Calculated properties

1. amorphous phase of In-Ga-Zn-O with 2:1:1 cation stoichiometry, O atom (bonded to 1 In, 1 Ga and 1 Zn; 3.82 Å from the defect) at interstitial H (charge -1; as a hydroxyl; nearest metals In at 2.6 Å, In at 2.6 Å, Ga at 2.6 Å, In at 3.0 Å and In at 3.1 Å): LAK on r2SCAN geometries (remark: such values missed their lab check; a learned potential made the glass; it may ionize in a larger cell; metals trap two of the electrons, and in HSE06 such forms are almost never as stable as charge +1; includes a lasting rearrangement of the glass) quadrupole coupling C_Q of ¹⁷O 5.08 MHz
2. one NH3 molecule on free-standing graphene with a six-atom hole (one ring), in its physisorption well: RPBE-D3(0) on r2SCAN+rVV10 geometries (remark: the molecule can also react with the sheet) size of the largest atomic moment that opposes the main one (in its PAW sphere) 0.52 μB, size of the largest atomic moment (in its PAW sphere) 0.53 μB
3. C6H6 adsorbed on Mo/N-terminated β-Mo2N(001): RPBE//rev-vdW-DF2 (remark: the same calculation in rev-vdW-DF2 missed its lab check) adsorption energy (negative if bound) -0.90 eV, formation energy (against CH4(g) and H2(g)) 6.10 eV
4. Si(100)-(2×1), with one H on each dimer atom, B atom (in BCl2; bonded to 2 Cl, and to Si of the surface) of the adsorbed product of the step Si-H* + BCl3 → Si-BCl2* + HCl, coverage 0.85 per nm²: PBEsol ΔSCF on r2SCAN+rVV10 geometries (remark: its lab check passed, but had no case like this; the product may have lower forms; less sure, as electrons probably drifted into a level that the hole pulls down) core-level B 1s binding energy (from the vacuum level of the adsorbate-free surface, calibrated to one measured line) 195.96 eV
5. clean Co(0001), reaction CoCp2 → Co(C5H5)* + C5H5* (CoCp2 = bis(cyclopentadienyl)cobalt) at a full inhibitor layer of aniline (bound by aniline → C6H6N* + ½ H2; 2.0 per nm²), 1.47 nm² cell, gas at 10 Pa: transition-state theory on rev-vdW-DF2//r2SCAN+rVV10 (remark: not checked against measurements; a surface atom is drawn up, over an unknown barrier; an upper limit; from a constrained structure, not a true saddle; its electronic state is in doubt; the true top may be higher; with estimated vibrations) log10 of the rate constant of the reaction from the adsorbed state in s⁻¹ (250 °C) -18.7
6. surface decomposition of SiH$_{2}$I$_{2}$* to SiHI$_{2}$* + H* on the Si termination of tetragonal-phase MoSi$_{2}$(112): RPBE//rev-vdW-DF2 (remark: the reactant is unbound in this method, so this means little) activation barrier from the adsorbed reactant 0.32 eV
7. amorphous InGaZnO4, O atom (bonded to 1 In, 1 Ga and 1 Zn at 1.85 to 2.11 Å), defect-free, quenched sample 7: LAK on r2SCAN geometries (remark: such values missed their lab check; a learned potential made the glass) quadrupole coupling C_Q of ¹⁷O 5.36 MHz
8. gas-phase dissociative ionization e⁻ + BMeI → BMe⁺ + I + 2 e⁻: CCSD(T)//ωB97X-D3(BJ) (remark: not checked against measurements) thermochemical threshold energy at 0 K 11.17 eV
9. wurtzite-type GaN with indium substituted on 16.7% of the cation sites, (0001) film at +3% biaxial strain, one quasi-random Ga40In8N48 cell: DFT (LDA) (remark: the same calculation in r2SCAN+rVV10 missed its lab check) optical permittivity perpendicular to c 6.40, optical permittivity along c 6.38
10. α-quartz SiO$_{2}$, Pt on the Si site, charge 0, spin 1, about C2 symmetry, nucleus: O with 2 Si at 1.60 to 1.61 Å, 3.99 Å from the atom with the most spin, mean of 2 alike: DD-PBE0 on HSE06 geometries isotropic ¹⁷O hyperfine coupling a -1.23 MHz, axial ¹⁷O hyperfine coupling b (A∥ = a + 2b) -0.82 MHz, quadrupole coupling eQVzz/h of ¹⁷O -5.29 MHz, net spin on the atom (in its Voronoi cell) 0.007 electrons
11. BH$_{3}$* dissociation to BH$_{2}$* + H* at the (111) surface of copper: optB88-vdW//rev-vdW-DF2 (remark: the same calculation in rev-vdW-DF2 missed its lab check) activation barrier from the adsorbed reactant 0.67 eV, energy of the transition state relative to the gas-phase reactant -0.62 eV
12. SiH$_{2}$Cl$_{2}$ adsorbate on the Si/Ti-terminated Ti$_{5}$Si$_{3}$(0001) facet: RPBE//rev-vdW-DF2 (remark: the same calculation in rev-vdW-DF2 missed its lab check on binding energies; its magnetic state may differ from rev-vdW-DF2's; the program warned about an electronic state; some starts fell apart, so it may be short-lived) harmonic free energy of adsorption at 10 Pa (200 °C) -0.38 eV, harmonic free energy of adsorption at 10 Pa (300 °C) -0.11 eV, harmonic free energy of adsorption at 10 Pa (400 °C) 0.16 eV